Computed values

[PW91] W3NbSi8 in C2/m: DOS within ~0.4 eV of EF = 0.223 states/eV per atom
[vdW-DF] trigonal TaZrSe4 in P-3m1, using the TaMoSe4 cell parameters: DOS within ~0.4 eV of EF = 0.582 states/eV per atom